W (Pm-3n), Bi diffusion by exchange with a vacancy, on the W sublattice, in a pair with one W vacancy; r²SCAN; QTAIM (Bader) net atomic charge of Bi at the saddle point: -0.15 e; m_Bi at the TS: 0 μ_B; relaxation volume at the saddle point: 1.1 Å3; minimum Bi-W distance at the transition state: 2.61 angstrom